Computed values

Hf₃Co₄Ge₂Si₂ [No. 71]; DFT (r2SCAN); net spin moment 0.2 μB per atom
Ac₄Tc₆O₁₉ (actinium technetium oxide) [No. 197]; DFT (r2SCAN); net spin moment 0.0 μB per atom
CeH₂Cl [No. 164]; r2SCAN+rVV10; net spin moment 0.2 μB per atom
MgMo₂O₄ (magnesium molybdenum oxide) [No. 8]; r2SCAN+U; net spin moment 0.0 μB per atom
VAs (vanadium arsenide) [No. 109]; DFT (r2SCAN); net spin moment 0.0 μB per atom
Sc₃Te (scandium telluride) [No. 63]; DFT (r2SCAN); net spin moment 0.2 μB per atom
La₇Ir₂Te₂ (lanthanum iridium telluride) [No. 44]; DFT (r2SCAN); net spin moment 0.0 μB per atom
CsTl₂NpBr₆ (cesium thallium neptunium bromide) [No. 14]; r2SCAN+U; net spin moment 0.4 μB per atom